{"compound": "Na2LaTlI6", "space_group": "R3", "system": "at 3 GPa", "method": "DFT-r2SCAN", "remark": "without LO-TO splitting", "highest phonon wavenumber at q = 0 (without LO–TO splitting) [1/cm]": 186}
{"compound": "ordered Cd0.8Hg0.2S", "space_group": "No. 160", "system": "at a pressure of 8 GPa", "method": "DFT-HSE06", "a [Å]": 4.025, "lattice parameter c [Å]": 49.20, "ρ [g/cm3]": 5.849, "average nearest-neighbor distance [Å]": 2.462, "average S-site bond length (4 nearest neighbors) [Å]": 2.463, "experimental value": "Cd0.8Hg0.2S (phase not stated) at ambient pressure: density 5.492 g/cm³ (orthorhombic, X-ray density from lattice parameters)"}
{"compound": "CaAg2In", "space_group": "No. 123", "method": "vdW-DF-cx", "elastic stiffness coefficient c33 [GPa]": 69.56, "elastic stiffness coefficient c44 [GPa]": 31.38, "Poisson's ratio (Hill)": 0.330, "polycrystalline P-wave velocity [km/s]": 3.553, "speed of sound (shear waves, polycrystal) [km/s]": 1.791, "Debye temperature from elastic constants [K]": 213.9}
{"compound": "Ti2MoC2", "space_group": "No. 8", "method": "SevenNet-l3i5 (machine-learned potential)", "maximum zone-centre vibrational frequency of the computational cell [1/cm]": 624.4}
{"compound": "Li2YScSe3S", "space_group": "Pm", "method": "DFT-HSE06", "remark": "doubtful: it includes the strain energy of another functional's geometry", "ΔE_mix vs. P2/m Li2YScSe4 and P2/m Li2YScS4 [meV/atom]": 2.240}
{"compound": "GaAl2BN4", "space_group": "I-42m", "method": "mBJ", "computed direct band gap [eV]": 4.548}
{"compound": "CsNa2CuS2", "space_group": "No. 139", "method": "BEEF-vdW", "V/N [A^3/atom]": 29.0}
{"compound": "Ag6AsPS8", "space_group": "Pm", "method": "vdW-DF-cx", "computed band gap [eV]": 0.77}